The band of the Si-O stretch of OH bonded to Si (mixed with the motion of the slab's own bonds; bend of OH bonded to Si; the higher in wavenumber of 2 such; 7 modes per cell) at the reacting site before the step Zr-O-H* + HfCl4 → Zr-O-HfCl3* + HCl (earlier: ZrCl4 binds at O-H and loses Cl as HCl, then H2O replaces the grafted group's Cl with OH, releasing HCl (three times)) on α-cristobalite SiO₂(101) surface with 4.9 single silanol groups per nm² (1.6 nm² cell) was studied in rev-vdW-DF2 (remark: not checked against measurements), where its IR intensity per cell with the field normal to the surface equals 470 km/mol.